- Si (silicon), F-Ge pair (F_i–Ge_Si), defect charge of +1: r2SCAN (remark: such values missed their lab check; one k-point can split like atoms by about 0.3 eV; the frozen core may make Si's shifts 10 to 20% too large) initial-state Si 2p binding-energy shift from the perfect crystal (one atom 1.3 Å from the defect's centre) 1.49 eV, initial-state Si 2p binding-energy shift from the perfect crystal (mean over 2 atoms 3.0 Å from the defect's centre, the lower in value of 2 sorts there) 0.39 eV, initial-state Si 2p binding-energy shift from the perfect crystal (one atom 3.0 Å from the defect's centre, the higher in value of 2 sorts there) 1.45 eV, initial-state Si 2p binding-energy shift from the perfect crystal (mean over 2 atoms 3.2 Å from the defect's centre) 0.28 eV, initial-state Si 2p binding-energy shift from the perfect crystal (one atom 3.6 Å from the defect's centre) 0.30 eV, initial-state Si 2p binding-energy shift from the perfect crystal (mean over 2 atoms 3.7 Å from the defect's centre) 0.29 eV
- α-quartz silica, Cu-S pair (Cu_i–S_O), defect charge of +1: r2SCAN (remark: such values missed their lab check; the frozen core may make Si's shifts 10 to 20% too large) initial-state Si 2p binding-energy shift from the perfect crystal (one atom 2.2 Å from the defect's centre) 1.31 eV, initial-state Si 2p binding-energy shift from the perfect crystal (one atom 2.3 Å from the defect's centre) 1.01 eV, initial-state Si 2p binding-energy shift from the perfect crystal (one atom 3.5 Å from the defect's centre) 1.23 eV, initial-state Si 2p binding-energy shift from the perfect crystal (one atom 4.0 Å from the defect's centre) 1.09 eV
- 4H-silicon carbide, H-P pair (H_i–P_C), 4H, q = 0, C site (4 × Si at 1.89 Å): r2SCAN (remark: such values missed their lab check; the frozen core may make Si's shifts 10 to 20% too large) initial-state Si 2p binding-energy shift from the perfect crystal (one atom 0.3 Å from the defect's centre) -0.41 eV, initial-state Si 2p binding-energy shift from the perfect crystal (mean over 2 atoms 3.0 Å from the defect's centre) -0.12 eV, initial-state Si 2p binding-energy shift from the perfect crystal (one atom 3.1 Å from the defect's centre) -0.04 eV, initial-state Si 2p binding-energy shift from the perfect crystal (mean over 2 atoms 3.3 Å from the defect's centre) 0.03 eV, initial-state Si 2p binding-energy shift from the perfect crystal (one atom 3.4 Å from the defect's centre) 0.07 eV, initial-state Si 2p binding-energy shift from the perfect crystal (one atom 4.3 Å from the defect's centre) -0.04 eV